Compound & Symmetry & Theory & Remark & ΔH_f [eV per atom] \\
\hline
CuGe₂LaMn & I4̄m2, #119 & HSE06 hybrid DFT & doubtful & -0.62 \\
Cd3HgZn3S7 & R3m & r2SCAN meta-GGA & - & -0.78 \\
Co₂GaTi₃ & P4/mmm, #123 & DFT (PBEsol) & - & -0.43 \\
B₃Ru₂ & P6₃/mmc, #194 & PET-OMat-S (machine-learned potential) & - & -0.30 \\
Mg2W3O8 & P63mc & HSE06 hybrid DFT & doubtful: the cells may differ in a second way, such as a distortion that only some of them made, so their differences needn't come from the stated change & -2.21 \\
BCu₆Sn₂ & Fm3̄m, #225 & BLYP & - & 0.29 \\
Cl₆InLi₂Na & R3, #146 & DFT (PBEsol) & - & -1.59 \\
AsTi₆Zn₂ & P6̄2m, #189 & rSCAN & doubtful: it includes the strain energy of another functional's geometry & -0.40 \\
Hg4S3Te & P3m1 & r2SCAN meta-GGA & - & -0.19 \\
Bi4TeSe5 & Cm & r²SCAN+D3(BJ) & - & -0.41 \\
AlCdCuS₃ & Cm, #8 & r²SCAN+SOC & - & -0.91 \\
velikite (Cu₂HgS₄Sn) & - & PET-OMat-S (machine-learned potential) & - & -0.30 \\
CaO₃ & Aea2, #41 & MACE-MPA-0 (machine-learned potential) & - & -1.61 \\
monoclinic BaBiO₃ & C2/m, #12 & BLYP & doubtful: it includes the strain energy of another functional's geometry & -1.80 \\
AlAu₃Zr₂ & P4/mmm, #123 & r2SCAN meta-GGA & - & -0.52 \\
Ru3NiAl4 & Pmmm & OFR2 & - & -0.69 \\
AuTi₂ & I4/mcm, #140 & PET-OMat-S (machine-learned potential) & - & -0.14 \\
Al₄BSb₅ & Cm, #8 & r²SCAN+rVV10+SOC & - & -0.04 \\
Ga₂S₄Sb & I4/m, #87 & SCAN & doubtful: it includes the strain energy of another functional's geometry & -0.48 \\
Ru₂Si & P6̄2m, #189 & DFT-LDA & doubtful: it includes the strain energy of another functional's geometry & -0.28 \\
K₃Lu₂Te₆Y & C2/m, #12 & DFT (PBEsol) & - & -1.34 \\
CNTa₂V₂ & Pm, #6 & optPBE-vdW & - & -0.73 \\
MgSe₄Zn₃ & P4̄m2, #115 & SevenNet-l3i5 (machine-learned potential) & - & -0.84 \\
Lu₂NbSe₈Ta & C2, #5 & DFT-LDA & doubtful: it includes the strain energy of another functional's geometry & -1.02 \\
TaTiW₆ & Cmmm, #65 & DFT (PBEsol) & - & -0.08 \\
chalcopyrite AgInS2 & I-42d & SevenNet-l3i5 (machine-learned potential) & - & -0.44 \\
B₄HfZr & Immm, #71 & HSE06 hybrid DFT & - & -1.10 \\
BGa₃P₃Sb & Amm2, #38 & r2SCAN meta-GGA & - & -0.28 \\
C₂Ti₃ & C2/m, #12 & SCAN & doubtful: it includes the strain energy of another functional's geometry & -0.94 \\
SeTe₂Zr₃ & R32, #155 & vdW-DF3-opt2 & - & -1.08 \\
PbAl4Sb4S & R3m & HSE06 hybrid DFT & - & -0.29 \\
Ca₈SSeTe₆ & Pmm2, #25 & DFT (PBEsol) & - & -1.60 \\